Calculated properties

* LiMg2 (space group P63/mmc), (0001) surface, 15.1 Å film: r2SCAN+D3(BJ) (remark: doubtful) DOS within ~0.2 eV of EF 0.462 states/eV per atom
* RuCo, thin (001)-oriented layer, ca. 12 Å thick, outermost ruthenium exchanged for aluminum: r2SCAN DOS within ~0.2 eV of EF 1.002 states/eV per atom, spin polarization near EF -7.96 %, maximum atom-resolved spin moment 1.807 μ_B
* NbSiAs (space group P4/nmm), (100) surface, 8.8 Å film: r2SCAN DOS within ~0.2 eV of EF 0.446 states/eV per atom
* body-centered cubic Mo, (111) surface plane, t_film = 9.9 Å: PBE DOS within ~0.2 eV of EF 0.744 states/eV per atom
* Al₂W (space group Cmmm, orthorhombic), (100) surface plane, t_film = 7.3 Å: PBE DOS within ~0.2 eV of EF 0.756 states/eV per atom
* Ni₂SrGe₂ (space group I4/mmm, tetragonal), (100) surface plane, t_film = 8.3 Å: PBEsol DOS within ~0.2 eV of EF 0.562 states/eV per atom
* CoCu2 (space group I4/mmm): LDA DOS within ~0.2 eV of EF 0.883 states/eV per atom, average electron speed at the Fermi level 3.334 10⁵ m/s, spin polarization near EF -60.66 %, maximum atom-resolved spin moment 1.476 μ_B
* LaC₂, thin (001)-oriented layer, roughly 13 angstroms thick: PBE+D3(BJ) DOS within ~0.2 eV of EF 0.319 states/eV per atom
* In₂Au (space group Fm-3m, cubic), (110) surface plane, t_film = 9.2 Å: PBEsol (remark: doubtful) DOS within ~0.2 eV of EF 0.397 states/eV per atom
* NiB (space group Cmcm, orthorhombic), (001) surface plane, t_film = 10.4 Å: PBE DOS within ~0.2 eV of EF 0.317 states/eV per atom
* delafossite PdCoO2 (space group R-3m), (11-20) surface, 4.2 Å film: PBEsol DOS within ~0.2 eV of EF 0.859 states/eV per atom
* Ti2SiGe (space group C2/m), (010) surface, 7.3 Å film: r2SCAN DOS within ~0.2 eV of EF 0.714 states/eV per atom
* CrB (space group Cmcm), (001) surface, 5.8 Å film: PBE (remark: doubtful) DOS within ~0.2 eV of EF 0.968 states/eV per atom
* VTiSi₄ (space group Amm2, orthorhombic), (010) surface plane, t_film = 8.7 Å: PBEsol DOS within ~0.2 eV of EF 0.594 states/eV per atom
* ordered NbAs₀.₅P₀.₅ (space group Imm2, orthorhombic), (010) surface plane, t_film = 5.2 Å: LDA DOS within ~0.2 eV of EF 0.958 states/eV per atom
* MoTiN₂ (space group P-3m1, trigonal), (10-10) surface plane, t_film = 7.4 Å: revPBE DOS within ~0.2 eV of EF 0.565 states/eV per atom